Compound & Symmetry & System & Method & Remark & Result & experiment \\
\hline
rhombohedral sodium bismuth titanate (NaBiTi$_2$O$_6$) & R3 & Nb$_\text{Ti}$ (6-fold site), dopant: Nb, 12.5% & DFT-PBEsol & - & cell parameter a 5.466 Å; length of lattice vector c 13.55 Å; mean distance between the dopant and its 6 nearest neighbours 1.985 Å; change in average atomic volume 0.592 % & - \\
4H-lead iodide & - & 2D sheet, 3 ML & HSE06@PBE & - & IP 6.58 eV & - \\
orthorhombic PtHfSi (010) surface & Pnma & 3.9 Å thin film & DFT (LDA) & - & work function 4.74 eV & - \\
GaAl5N6 & - & (10-10) film, about 9 Å thick ({11-20} on the underlying hexagonal axes) & DFT-HSE06 & - & electron affinity χ 2.59 eV & - \\
monoclinic Sn$_2$TaS$_5$Se & Cm & - & PBE+D3(BJ) & - & cell parameter a 6.429 Å; b lattice parameter 11.03 Å; length of lattice vector c 5.814 Å; density ρ 5.296 g/cm³; average nearest-neighbour interatomic distance 2.492 Å; conventional-cell β 90.49 deg & - \\
B2 AlPt (110) surface & Pm$\bar{3}$m & 8.7 Å thin film & DFT (LDA) & - & surface energy σ 1.38 J/m^2 & - \\
tetragonal Al$_3$Ru$_2$ (001) surface & I4/mmm & 14.3 Å thin film & BLYP & - & work function 2.67 eV & - \\
fluorite cadmium fluoride & Fm$\bar{3}$m & - & r2SCAN+D3(BJ) & - & formation energy per atom -2.50 eV/atom & formation enthalpy -700.4 kJ/mol, or -2.42 eV/atom (C1 (fluorite), 298.15 K) \\
Co3Se4 & C2/m & (001) surface, 10.6 Å film & SevenNet-0 (machine-learned potential) & - & surface energy σ 0.80 J/m^2 & - \\
wurtzite zinc oxide (10$\bar{1}$0) surface & P6$_3$mc & 14.2 Å thin film & PBE+D3 & doubtful: it includes the strain energy of another functional's geometry & surface energy σ 1.15 J/m^2 & - \\
monoclinic ordered Mg$_{0.4}$Zn$_{0.6}$O (100) surface & C2/m & 13.6 Å thin film & DFT-PBE & - & IP 5.17 eV & - \\
α-PbO2-type SnO2 & Pbcn & (100) surface, 9.6 Å film & PW91 & doubtful: it includes the strain energy of another functional's geometry & surface energy σ 1.66 J/m^2 & - \\